With r2SCAN on r2SCAN+rVV10 geometries, we obtain for a surface Si atom (bonded to O and 3 N; 1.3 Å below the surface's top heavy atom; one of 9 alike) of β-Si₃N₄(0001) surface with 6.0 OH and 6.0 NH groups per nm² (remark: the surface is metastable, as it has a lower form) a Bader charge on Si in the ground state of 3.12 e and a Bader charge of Si with the core hole (hole charge included) of 3.17 e.
With r2SCAN meta-GGA, we obtain for a F interstitial (Fᵢ) in alpha-quartz SiO₂ (P3₂21, no. 154) (charge state -1) a Bader charge of one Si atom 3.6 Å from the defect center of 3.23 e and a Bader charge of one Si atom 4.7 Å from the defect center of 3.22 e.
Calculations on a surface Si atom (bonded to 3 Co and 3 Si, and to Br of the adsorbate; level with the adsorbate-free surface's top heavy atom) beside reacted HBr (split into Br (on Co and Si) and H (on Co)) on CoSi₂(111) (bare, Si-Co-Si termination) (0.91 nm⁻² coverage) with r2SCAN on r2SCAN+rVV10 geometries (remark: other products may be lower) yield a Bader charge on Si in the ground state of 0.85 e and a Bader charge of Si with the core hole (hole charge included) of -0.13 e.
With r2SCAN on r2SCAN+rVV10 geometries, we obtain for a surface Si atom (bonded to 3 Si, and to Cl of the adsorbate; 3.1 Å below the adsorbate-free surface's top heavy atom) beside reacted ClF3 (split into Cl (on Si) and 3 × F (on Si)) on Si(100)-(2×1), with one Cl on each dimer atom (coverage 0.85 per nm²) (remark: other products may be lower) a Bader charge on Si in the ground state of 0.62 e and a Bader charge of Si with the core hole (hole charge included) of -0.53 e.
Calculations on a surface Si atom (bonded to 4 Ni and Si, and to O of the adsorbate; 0.1 Å above the adsorbate-free surface's top heavy atom; one of 2 alike) beside reacted acetic acid (split into C2H3O (on Ni and Si) and OH (on Si)) on bare, unpassivated NiSi(010) (space group No. 62, Pnma setting, b shortest) (0.89 nm⁻² coverage) with r2SCAN on r2SCAN+rVV10 geometries (remark: the thin slab distorts; the surface is metastable, as it has a lower form; other products may be lower) yield a Bader charge on Si in the ground state of 1.21 e, a Bader charge of Si with the core hole (hole charge included) of 0.52 e and a full span of initial-state Si 2p3/2 XPS shifts within the set of like atoms (highest − lowest) of 0.07 eV.
With r2SCAN on r2SCAN+rVV10 geometries, we obtain for a surface Si atom (bonded to O and 2 Ge, and to O of the adsorbate; 1.1 Å below the adsorbate-free surface's top heavy atom) beside reacted MoO2Cl2 (split into Cl2MoO (on Ge and H) and O (on Ge and Si)) on Si0.5Ge0.5(100), with OH on each dimer's Si and H on its Ge, on alternate sides of the row (coverage 0.82 per nm²) (remark: one random arrangement of the alloy; other products may be lower) a Bader charge on Si in the ground state of 1.86 e and a Bader charge of Si with the core hole (hole charge included) of 1.40 e.